r²SCAN on HSE06 geometries gives Au on Si's site next to interstitial Cr in diamond cubic Si (Fd-3m) (charge +1, spin 1, about C3v symmetry) (remark: may be spin-contaminated) a total spin population on the Au atoms of -0.27 electrons, a total spin population on the Cr atoms of 3.37 electrons and a total spin population on the Si atoms of -1.10 electrons.